First-principles data

| formula | space group | system | theory | remark | result |
|---|---|---|---|---|---|
| orthorhombic ordered HgTe₀.₇₅Se₀.₂₅ | No. 31 | - | r2SCAN+rVV10 | - | nearest neighbours (Hg–Se) 2.67 Å; nearest neighbours (Hg–Te) 2.81 Å |
| BiNiB3O7 | Aem2 | - | r2SCAN+U and HSE06 | signs depend on the cell's orientation | piezoelectric strain coefficient (d15) 6.2 pC/N; piezoelectric strain coefficient (d24) 8.2 pC/N; piezoelectric strain coefficient (d31) 1.7 pC/N; piezoelectric strain coefficient (d32) 2.2 pC/N; piezoelectric strain coefficient (d33) 3.6 pC/N |
| LiFeSi2O6 | C2/c | - | r2SCAN+U and HSE06 | - | electronic permittivity 3.18; ionic permittivity 6.17; refractive index 1.78; birefringence 0.037; reflectance below the gap 0.079; electronic polarisability 10.5 Å³ per formula unit |
| orthorhombic BaMo₂O₅(SeO₃)₂ | No. 36 | holes | r2SCAN + SOC | The holes are so heavy that they may hop rather than move in bands, which the calculation assumes | Seebeck coefficient at 600 K (doping 1e+18 per cm³) 778 μV/K; Seebeck coefficient at 600 K (doping 1e+19 per cm³) 580 μV/K; Seebeck coefficient at 600 K (doping 1e+20 per cm³) 382 μV/K; Seebeck coefficient at 600 K (doping 1e+21 per cm³) 186 μV/K |
| orthorhombic cesium iron selenide (CsFe₂Se₃) | No. 63 | at 300 K | r2SCAN+rVV10 | - | median free path (heat carriers) 9.1 nm; median speed (heat carriers) 1.4 km/s; median lifetime (heat carriers) 6.7 ps |
| rhombohedral ordered Ga₁.₅Al₀.₅O₃ | No. 148 | electrons | HSE06 + SOC | - | Seebeck coefficient at 300 K (doping 1e+18 per cm³) -338 μV/K; Seebeck coefficient at 300 K (doping 1e+19 per cm³) -156 μV/K; Seebeck coefficient at 300 K (doping 1e+20 per cm³) -43 μV/K |
| triclinic magnesium scandium molybdenum oxide (Mg₂ScMoO₆) | No. 1 | - | r2SCAN+U | - | mean phonon frequency (Mg) 320 cm-1; mean phonon frequency (Sc) 286 cm-1; mean phonon frequency (Mo) 257 cm-1; mean phonon frequency (O) 436 cm-1 |
| Chevrel-phase TmMo₆S₈ | - | Mo 3d5/2 core level | hybrid DFT (HSE06) | - | binding energy from the Fermi level 226.21 eV |
| cubic CaSc₂O₄ (calcium scandate) | No. 227 | electrons | r2SCAN + SOC | - | Seebeck coefficient at 600 K (doping 1e+18 per cm³) -632 μV/K; Seebeck coefficient at 600 K (doping 1e+19 per cm³) -434 μV/K; Seebeck coefficient at 600 K (doping 1e+20 per cm³) -242 μV/K; Seebeck coefficient at 600 K (doping 1e+21 per cm³) -87 μV/K |
| hexagonal Ti₃Ir₂Ga₃ intermetallic | No. 189 | - | DFT (r2SCAN) | - | resistivity at 300 K (a) 110 μΩ cm; resistivity at 300 K (c) 59 μΩ cm |
| Ba7Sn(BO3)6 | R-3 | - | DFT (r2SCAN) | - | static dielectric constant 11.5 |
| rhombohedral zinc nickel fluoride (ZnNiF₆) | No. 148 | - | r2SCAN+U | - | electronic permittivity 4.06; ionic permittivity 2.93; refractive index 2.01; birefringence 0.079; reflectance below the gap 0.113; electronic polarisability 10.7 Å³ per formula unit |